Rh3CoGa4 (110) surface (P4/mmm, No. 123), 6.3 Å film / r²SCAN / magnetization M: 0.13 μ_B/atom
Hg4SrZn3O8 (R-3m) / r²SCAN / formation enthalpy: -1.12 eV/atom
LiNbO3-type MgTiO3 (R3c, No. 161), Ru_Ti defect, 1 in 8 / MGGAC / net spin magnetization integrated over the cell: 2.01 μ_B
hexagonal delafossite YCuO2, Ti_Y defect, 1 in 8 / r²SCAN / net spin magnetization integrated over the cell: 1 μ_B / maximum atom-resolved spin moment: 0.795 μ_B